P21/c monoclinic phase of ZrO2 with Ge dopants occupying 6.25% of cation sites, lattice-matched to the polar phase's (001) plane under 0% biaxial strain, own minimum-energy orientation, cation disorder from a single Zr30Ge2O64 SQS
functional: LDA
remark: not checked against measurements
mean static relative permittivity at constant strain: 19.8
static κ normal to the film at fixed strain, long axis out-of-plane, 2-fold axis in-plane: 16.4
mean electronic dielectric constant: 5.30
minimum principal static dielectric constant (clamped, constant strain): 16.3
middle principal static relative permittivity at fixed strain: 21.1
largest principal static relative permittivity ε^S: 22.0

aluminum and silicon co-doped monoclinic HfO2 (P21/c) on 6.25% and 3.12% of cation sites respectively, with 1.56% of O sites vacant for charge compensation, zero pressure, one Hf29Al2SiO63 SQS
functional: r²SCAN
mean static relative permittivity at constant strain: 17.2
minimum principal static dielectric constant (clamped, constant strain): 14.6
middle principal static relative permittivity at fixed strain: 17.5
largest principal static relative permittivity ε^S: 19.5

ferroelectric orthorhombic (Pca2_1) HfO2 with 3.12% uncompensated oxygen vacancies (per O site), epitaxial (001) film, in-plane biaxial strain of -2%, Hf32O62 supercell
functional: LDA
remark: not checked against measurements
mean static relative permittivity at constant strain: 20.3
out-of-plane static dielectric constant at fixed strain: 20.7
mean electronic dielectric constant: 5.58
ε11^S (static, a = long axis): 18.2
ε22^S (static): 22.0
static dielectric constant along the polar c axis at fixed strain: 20.7

polar orthorhombic (Pca21) Hf0.5Zr0.5O2 with Sr on 3.12% of the cation sites and compensating vacancies on 1.56% of the O sites, (111) film at 0% biaxial strain, one quasi-random Zr16Hf15SrO63 cell
functional: LDA
remark: not checked against measurements
mean static relative permittivity at constant strain: 23.0
out-of-plane static dielectric constant at fixed strain: 23.3
mean electronic dielectric constant: 5.27
ε11^S (static, a = long axis): 20.3
ε22^S (static): 24.6
static dielectric constant along the polar c axis at fixed strain: 24.2

Y/H co-substituted polar orthorhombic Hf0.5Zr0.5O2, Y at 3.12% of the cation sublattice and H at 1.56% of the anion sublattice, zero pressure, one Zr16Hf15YO63H SQS
functional: r²SCAN
mean static relative permittivity at constant strain: 23.6
ε11^S (static, a = long axis): 20.4
ε22^S (static): 25.4
static dielectric constant along the polar c axis at fixed strain: 25.1

Tm-doped polar orthorhombic ZrO2 (Pca2₁) with Tm on 18.8% of cation sites and charge-compensating vacancies on 4.69% of O sites, zero pressure, one Zr26Tm6O61 SQS
functional: LDA
remark: the polar phase is strongly distorted
mean static relative permittivity at constant strain: 29.0
ε11^S (static, a = long axis): 24.7
ε22^S (static): 25.9
static dielectric constant along the polar c axis at fixed strain: 36.4

perovskite BaZrO3 with 2 Ca for Ba in 8 formula units, one quasi-random cell, stress-free, space group Pmm2, pseudocubic axes a ≤ b ≤ c, single domain at 0 K and fixed strain
functional: r²SCAN+rVV10 with PBEsol's Born charges and ε∞
remark: this method missed its lab check; the perovskite cell's tilts and polarity may come from its cation order; the cell is polar, so this may be a frozen ferroelectric's response
Tr(ε_static)/3: 48.0
static relative permittivity along the a axis: 52.8
static permittivity in the b direction: 44.6
static dielectric constant along c: 46.7

Pb-doped polar orthorhombic HfO2 (Pca2₁) with Pb on 9.38% of cation sites and charge-compensating vacancies on 4.69% of O sites, zero pressure, one Hf29Pb3O61 SQS
functional: HSE
mean static relative permittivity at constant strain: 23.3
ε11^S (static, a = long axis): 20.9
ε22^S (static): 22.8
static dielectric constant along the polar c axis at fixed strain: 26.3